* rubidium gallium telluride RbGaTe2 (I4/mcm): r2SCAN+rVV10 ρ 5.08 g/cm³, decomposition energy (negative if stable) -72 meV per atom, cohesive energy Ec 3.06 eV atom⁻¹
* Ti-Ru-Pb compound Ti6RuPb2 (P-62m): DFT (r2SCAN) magnetic moment 0.0 μB per atom